r2SCAN+rVV10 with HSE06 band edges gives a cadmium interstitial (Cd_i) in ordered Hg0.5Cd0.5Te (space group #31) (remark: further charges may be stable) a transition level above valence band (+2/+1) of 0.45 eV and a transition level below conduction band (+2/+1) of 0.26 eV.
HSE06 gives an oxygen interstitial (O_i) in Mg2HfO4 (space group #12) a transition level above valence band (+1/0) of 1.13 eV, a transition level below conduction band (+1/0) of 4.35 eV, a transition level above valence band (0/-2) of 2.54 eV and a transition level below conduction band (0/-2) of 2.95 eV.